| Formula | Symmetry | Case | Theory | Remark | Result |
|---|---|---|---|---|---|
| CaZn₂Sb₂ | P-3m1, no. 164 | (11-20) slab, 8.7 Å film | DFT (LDA) | - | mean NN distance 2.713 Å; z_max − z_min of the slab's atomic positions 7.067 Å; separation of the closest pair of atoms 2.597 Å |
| TaTiC₂ | P4/mmm, no. 123 | - | DFT-PBEsol | - | lattice parameter a 3.101 Å; length of lattice vector c 4.360 Å; crystal density 10.01 g/cm3; mean NN distance 2.180 Å; separation of the closest pair of atoms 2.180 Å |
| HfVO₄ | P2₁/c, no. 14 | (001) slab, 5.1 Å film | DFT-r2SCAN | - | calculated energy gap 0.95 eV |
| Rh₂Ni₃Al₁₀ | P4/mmm, no. 123 | neutral nickel on the aluminum site (next to 6 Al and 4 Ni), 30-atom cell | DFT-PBEsol | - | average displacement of first-nearest-neighbor atoms away from the defect site -0.016 Å; displacement d_max of the most displaced host atom 0.192 Å |
| CaMoO₄ | I4₁/a, no. 88 | (001) slab, 8.3 Å film | DFT-r2SCAN | - | surface formation energy 0.56 J/m2 |
| SrSn₂Pb | P4/mmm, no. 123 | - | DFT-PBE | - | heat of formation -0.37 eV atom⁻¹ |
| Hf₂TiN₃ | P-3m1, no. 164 | (10-10) slab, 10.9 Å film | PET-OMAD-S (machine-learned potential) | - | surface formation energy 2.87 J/m2 |
| TaNbCN | P3m1, no. 156 | oxygen substituting for nitrogen, under -0.5% of biaxial strain in the (0001) plane, 25% O | PBE+rVV10L | - | average DOS within approximately ±0.4 eV of the Fermi level 0.367 states/eV per atom |
| SnGe₃Se₂Te₂ | Cm, no. 8 | (010) slab, 6.2 Å film | DFT-PBEsol | - | electron affinity χ 4.18 eV |
| Mg₂ZnO₃ | P2/m, no. 10 | gold substituting for zinc, 1 in 8 | r2SCAN+rVV10 | doubtful: it includes the strain energy of another functional's geometry | energy of substitution 5.40 eV |
| WC-type NbN | P-6m2, no. 187 | (11-20) slab, 5.9 Å film | DFT-PBEsol | doubtful: it includes the strain energy of another functional's geometry | surface formation energy 3.12 J/m2 |
| MgZnSiO₄ | Imma, no. 74 | - | DFT-PBE | - | heat of formation -2.34 eV atom⁻¹ |